Computed values

Q: What does DFT (LDA) give for perovskite SrZrO3 with 2 Er for Zr and 1 O vacancy in 8 formula units (lowest arrangement found, stress-free, space group Pm, pseudocubic axes a ≤ b ≤ c) (remark: not checked against measurements; includes local shifts around the defects)?
A: The mean polar off-centring of zirconium along the a axis is 0.000 Å, the average Zr polar off-centering along b is 0.026 Å and the mean Zr polar displacement ⟨u$_c$⟩ is 0.027 Å.

Task: estimate the DFT (PBEsol) result for BaZrO$_3$ in the perovskite structure with 1 Ga and 1 F substituting for Zr and O, respectively, per 8 f.u. (stress-free P1 cell, most stable ordering found, pseudocubic frame with a ≤ b ≤ c) (remark: not checked against measurements; functionals disagree on whether it's polar; its symmetry isn't settled; includes local shifts around the defects).
Answer: mean polar off-centring of zirconium along the a axis 0.000 Å, average Zr polar off-centering along b 0.000 Å and mean Zr polar displacement ⟨u$_c$⟩ 0.027 Å

Q: What does DFT (PBEsol) give for perovskite SrZrO$_3$ with 1 La and 1 Na both substituting for Sr per 8 formula units (unstressed, most stable arrangement identified, Pm space group, pseudo-cubic notation with a ≤ b ≤ c) (remark: not checked against measurements; includes local shifts around the defects)?
A: The mean polar off-centring of zirconium along the a axis is 0.000 Å, the average Zr polar off-centering along b is 0.012 Å and the mean Zr polar displacement ⟨u$_c$⟩ is 0.028 Å.